Computed values

Compound; Symmetry; System; Theory; Remark; Result
carbon; Fd-3m, #227; Ru on a lattice site, μ_tot(q = 0) = 0 μB, μ_tot(q = -1) = 1 μB; hybrid DFT (HSE06); such values missed their lab check; luminescence band width at 0 K for capture of a hole by the defect with charge -1 0.26 eV
otherwise H-terminated Si(001)-(2×1) with nonrebonded SB steps; -; "reaction SiCl2(g) → SiCl2* (addition to dangling bonds; the Si atom bridges the two sites) at two neighbouring atoms of a step's edge (bare Si and bare Si), periodic surface cell, 4.73 nm²"; r²SCAN+rVV10; not checked against measurements; E(product) − E(separated reactants) -2.46 eV
clean Mo(110); -; "reaction Si(OH)(OtBu)3 → C12H27O4Si* + H* (by O-H scission; Si(OH)(OtBu)3 = tris(tert-butoxy)(hydroxy)silane), 1.12 nm² slab cell, gas phase at 10 Pa"; transition-state theory on r²SCAN+rVV10; "this method missed its lab check on sticking probabilities; crowded by its periodic images; the adsorbed molecule has a nearly broken bond; with estimated vibrations"; "log10(r_net / s⁻¹) per site at 150 °C, competing reactions neglected 4.2; log10(r_net / s⁻¹) per site at 250 °C, competing reactions neglected 4.2; log10(r_net / s⁻¹) per site at 350 °C, competing reactions neglected 4.1; log10(r_net / s⁻¹) per site at 450 °C, competing reactions neglected 4.1"
Si(100) (bare, buckled dimers, p(2×2)) vs. Al2O3 (amorphous, 7.2 OH nm⁻²); -; initial uptake of AsH3 with no inhibitor, precursor supplied at 10 Pa; transition-state theory on optB88-vdW//r²SCAN+rVV10 (no better than guessing on published processes); "r2SCAN+rVV10 missed its lab check on sticking probabilities; first steps on ideal surfaces, not a film's selectivity; one patch of a glass that a learned potential made; the limits are for a further step that takes 1 s or no time; the slab has a lower form; this approach missed its lab check on selectivity; uptake on Al2O3 may be too low"; "log10 relative uptake rate (bare Si vs. Al2O3, 400 °C, lower limit) 8.6; log10 relative uptake rate (bare Si vs. Al2O3, 500 °C, lower limit) 5.8; log10 relative uptake rate (bare Si vs. Al2O3, 600 °C, lower limit) 3.6; upper limit of log10 selectivity (ratio of uptake rates) for bare Si over Al2O3 at 400 °C 15.6; upper limit of log10 selectivity (ratio of uptake rates) for bare Si over Al2O3 at 500 °C 16.3; upper limit of log10 selectivity (ratio of uptake rates) for bare Si over Al2O3 at 600 °C 16.0"
native oxide of Co metal (wurtzite CoO(0001) model, 5.7 bridging OH groups per nm²); -; "reaction Hacac → acac* + H* (by O-H scission; Hacac = acetylacetone (enol)), 1.40 nm² slab cell, gas phase at 10 Pa"; transition-state theory on r²SCAN+rVV10; "this method missed its lab check on sticking probabilities; a higher saddle may lie on the way; the product can fall back, so it assumes a further step that takes 1 s; the saddle may be that of another motion"; "log10(r_net / s⁻¹) per site at 150 °C, competing reactions neglected 4.4; log10(r_net / s⁻¹) per site at 250 °C, competing reactions neglected 3.3; log10(r_net / s⁻¹) per site at 350 °C, competing reactions neglected 0.6; log10(r_net / s⁻¹) per site at 450 °C, competing reactions neglected -1.4"
reaction Ni(CH3CH(CH3)NC(CH2)NCH(CH3)CH3)(iPr-amd)* → Ni(iPr-amd)* + CH3CH(CH3)NC(CH2)NCH(CH3)CH3* on Si-terminated NiSi2(111); -; iPr-amd: N,N'-diisopropylacetamidinate; rev-vdW-DF2; close to its periodic image, so may depend on the cell's size; "d_TS(Ni-N), breaking bond 2.42 Å; rigid-slab imaginary frequency at the first-order saddle point, given as a positive number 93 cm⁻¹; q_ads(TS), net Bader charge -2.15 e; ΔZPE‡ (forward) -0.01 eV"
amorphous SiO2 with 4.1 OH groups/nm²; -; "N atom (in C12H34N4Zr; bonded to H, 2 C and Zr; donating an H bond to O) of reacted Zr(NEtMe)4 (turned into C12H34N4Zr (with H2 from the slab, on O)), adsorbed at an areal density of 0.69/nm²"; PBEsol ΔSCF on r²SCAN+rVV10 geometries; "not checked against measurements; one small patch, and a learned potential made the glass; the surface is metastable, as it has a lower form; other products may be lower"; N 1s core-level shift with respect to N bound to 2 C and Zr in gaseous Zr(NEtMe)4 2.35 eV
conversion of adsorbed IrCl(CO)3 and adsorbed hydrogen into adsorbed Ir(CO)3 and adsorbed HCl on Ir(111); -; -; r²SCAN+rVV10//rev-vdW-DF2; the same calculation in rev-vdW-DF2 missed its lab check; activation energy relative to the separately adsorbed reactants 1.29 eV
a-InGaZnO (In:Ga:Zn = 1:4:1); -; "O atom (of a hydroxyl; neighbours Ga at 1.96 Å (which has 5 O), In at 2.26 Å (6 O); H at 0.993 Å; 0.99 Å from the defect) at interstitial H (charge -1; as a hydroxyl; nearest metals Ga at 2.6 Å, In at 2.7 Å, In at 2.8 Å, In at 2.9 Å and Zn at 2.9 Å)"; DFT (r2SCAN); "such values missed their lab check; a learned potential made the glass; metals trap two of the electrons, and in HSE06 such forms are almost never as stable as charge +1; includes a lasting rearrangement of the glass"; "oxygen-17 quadrupolar coupling C_Q -4.57 MHz; EFG asymmetry parameter η 0.29"
interstitial hydrogen in amorphous indium zinc oxide (In:Zn = 1:3); -; 28 sampled electron trap sites, E_F at the CBM; HSE06 (relaxed in HSE06); a learned potential made the glass; share of sites most stable in charge state +1 100 %
initially bare NiAl(110), after adsorbing 4.3 Br per nm²; -; 0.92 nm² cell; r²SCAN+rVV10; from a provisional projection; "mean Br-Ni ICOHP (added Br bonded to 1 Al and 2 Ni) -0.89 eV; mean Br-Ni bond order ICOBI (added Br bonded to 1 Al and 2 Ni) 0.16; mean Br-Al ICOHP (added Br bonded to 1 Al and 2 Ni) -3.96 eV; mean Br-Al bond order ICOBI (added Br bonded to 1 Al and 2 Ni) 0.53"
low-density amorphous InGaZnO4 (5.53 g/cm³); -; O atom (neighbours Ga at 1.82 Å (which has 4 O), Zn at 1.99 Å (4 O), In at 2.10 Å (5 O)), quenched, defect-free, sample ID 2; r²SCAN ΔSCF; "not checked against measurements; a learned potential made the glass"; core-electron binding energy shift ΔCEBE of O 1s from the O mean in the defect-free film -0.56 eV
reaction Ru(OH)* + H* → Ru* + H2O* on Ru(10-11); -; -; r²SCAN+rVV10//rev-vdW-DF2; "the same calculation in rev-vdW-DF2 missed its lab check; the saddle is only one stage's, and another may be higher; DFT didn't follow the whole path"; activation energy relative to the separately adsorbed reactants 1.56 eV
Si2Cl6 adsorbed on amorphous HfO2 with 6.7 OH per nm²; -; coverage 0.84 per nm², reacted: split into Si2Cl5 (on O) and Cl (unbound), 1 Si-Cl bond opened; HSE06-D3//r²SCAN+rVV10; "not checked against measurements; one small patch, and a learned potential made the glass; other products may be lower"; reactive adsorption energy E_ads vs. gas-phase adsorbate (more negative = stronger binding) -2.59 eV
a free-standing (112) film of 8 cation layers cut from tetragonal (P42/nmc) ZrO2; -; indexed on a 3.6 × 3.6 × 5.2 Å cell, with 1 HCl taken up on each face per 37 Å² cell; r²SCAN+rVV10; "not checked against measurements; it may have no barrier to the lower form; sensitive to the arrangement of H; only metastable"; "average Bader charge on the cations of cation plane 7, counting from the surface of higher vacuum energy 2.66 e; average Bader charge on the cations of cation plane 8, counting from the surface of higher vacuum energy 2.63 e"
gas-phase abstraction Ir(EtCp)(cod) + CH3 → Ir(cyclo[C(CH2CH2)CHCHCHCH])(cod) + CH4; -; cod: 1,5-cyclooctadiene; ωB97M-V//ωB97X-D3(BJ); this method missed its lab check on activation energies; doublet TS enthalpy relative to isolated reactants (T = 298 K) 53.3 kJ/mol
gas-phase dissociative electron attachment e⁻ + Co(iPr-amd) → Co + iPr-amd⁻; -; iPr-amd: N,N'-diisopropylacetamidinato; B2GP-PLYP-D3(BJ)//ωB97X-D3(BJ); "not checked against measurements; spin-contaminated; an electronic state is unsure"; thermochemical threshold at 0 K 0.67 eV
clean GaAs(001)-c(4×4)α; -; "reaction AsH3(g) → AsH2* + H* (dissociative adsorption; AsH2 goes to the Ga atom and H to the As atom) at the two atoms of one dimer (bare Ga and bare As), the dimer is the middle one of its block, 1.28 nm² cell"; transition-state theory on RPBE//r²SCAN+rVV10; r2SCAN+rVV10 missed its lab check on barriers; "log10(rate/s⁻¹) per free site from the gas at 1 Torr, 400 °C -5.3; log10(rate/s⁻¹) per free site from the gas at 1 Torr, 550 °C -3.8; log10(rate/s⁻¹) per free site from the gas at 1 Torr, 700 °C -2.7"
dissociation of adsorbed CNH2 into adsorbed CNH and adsorbed H on the Si-terminated (021) surface of C49-TiSi2 (indexed with a < c < b); -; -; rev-vdW-DF2; not checked against measurements; ΔE_r (each adsorbed species calculated separately) -0.19 eV
an isolated pair of neutral O and Ta atoms; -; lowest electronic state found, the interaction energy over the bare nuclei's repulsion; scalar-relativistic r²SCAN; "not checked against measurements; lacks spin-orbit coupling, which matters here"; "Coulomb screening factor for atoms 1.4 Å apart -0.000734; Coulomb screening factor for atoms 1.5 Å apart -0.00124"
clean Cu(111); -; reaction Mo(cht)(CO)3 → Mo(cht)(CO)2* + CO* (Mo(cht)(CO)3 = tricarbonyl(cycloheptatriene)molybdenum), 0.88 nm² slab cell, gas phase at 10 Pa; transition-state theory on r²SCAN+rVV10; "this method missed its lab check on sticking probabilities; a higher saddle may lie on the way; the adsorbed molecule has a nearly broken bond"; "log10(A / s⁻¹) for the reaction from the adsorbed state at 250 °C 12.7; lg(k/s⁻¹) for the reaction starting from the adsorbed state, 250 °C 9.7"
amorphous Si3N4 film surface with NH2 and NH site densities of 4.3 and 4.3 nm⁻², respectively; -; "RuO4 adsorbed on a full inhibitor layer of methanesulfonic acid (bound by MeSO3H + NH2* → CH3SO3* + NH3; 3.4 per nm²), 1.16 nm² slab cell, gas phase at 10 Pa"; transition-state theory on optB88-vdW//r²SCAN+rVV10; "not checked against measurements; one patch of a glass that a learned potential made; the slab has a lower form; with estimated vibrations"; log10 θ_mol,eq (fractional, non-reactive) at 250 °C -6.3
rock salt GaN with In on 41.7% of the cation sites; -; stress-free, one quasi-random Ga28In20N48 cell; r²SCAN+rVV10; not checked against measurements; unit-cell dimension a 4.464 Å
self-trapped holes (a peroxide at charge +2) in amorphous In-Ga-Zn oxide (In:Ga:Zn = 2:1:3); -; on atoms within a few Å of an O site at the top of the valence band, originally bonded to Zn at 1.93 Å, In at 2.04 Å, In at 2.07 Å; HISS; "a learned potential made the glass; not checked against measurements, and a related check on crystals missed; a single hole may be bound too weakly; one site in one model"; effective correlation energy U -0.49 eV